Simulation summary

PET-MAD-S 1.6 (machine-learned potential) gives the PtCuSn2(10-10) surface (P-3m1) (7.0-Å-thick slab) a surface formation energy of 0.97 J/m².
revPBE predicts that the (100) surface of Pb4SnSeTe4 (Imm2) (6.9 Å film) (remark: doubtful) has a vacuum work function of 3.98 eV.
GGA-PBE predicts that the YSc3InN5(010) surface (Imm2) (6.9-Å-thick slab) (remark: doubtful: it includes the strain energy of another functional's geometry) has a surface formation energy of 0.92 J/m².
HSE predicts that the In2PSb(11-20) surface (P3m1) (8.9-Å-thick slab) has an EA of 3.74 eV.
PET-MAD-S 1.6 (machine-learned potential) gives SnGeSc4Te8 (C222) a formation enthalpy of -0.98 eV/atom.
PET-OMat-S (machine-learned potential) predicts that a cadmium substitutional on indium (site 1 of 2) in defect chalcopyrite ZnIn2Se4 (1 in every 10 substituted) has an energy of substitution of 0.71 eV.
PET-OMAD-S (machine-learned potential) predicts that InGa2AlSb4 (Cm) has a VRH shear modulus G of 24.87 GPa, a VRH Young's modulus of 63.55 GPa, a Poisson's ratio ν_H in the Hill approximation of 0.278, a Vickers hardness (empirical model) of 3.755 GPa, a speed of sound (longitudinal, polycrystalline) of 3.907 km/s and a transverse wave speed c_T in a polycrystalline solid of 2.167 km/s.
PBE+D3(BJ) predicts that a sheet of AgInCl4 (C2/m) (2 layers) has an EA of 4.69 eV.